Calculated properties

Ag11KO16V4 in Pbca, #61 | r2SCAN+rVV10 | crystal cohesive energy 4.54 eV atom⁻¹
rhombohedral Sb in R-3m | DFT-r2SCAN | crystal cohesive energy 2.54 eV atom⁻¹; vs lab value: cohesive energy 63.2 kcal/mol (enthalpy of atomization)
AuCu3-type Al3U | DFT-r2SCAN | crystal cohesive energy 4.34 eV atom⁻¹
CdGe2Na2S6 in Cc, #9 | r2SCAN+rVV10 | crystal cohesive energy 3.55 eV atom⁻¹